## CHOH adsorbed on Rh(100)
rev-vdW-DF2 results
shortest adsorbate-to-substrate C–Rh bond distance: 2.06 Å
internal C-H bond length of the adsorbate: 1.10 Å
internal C-O bond length of the adsorbate: 1.35 Å
internal O-H bond length of the adsorbate: 0.99 Å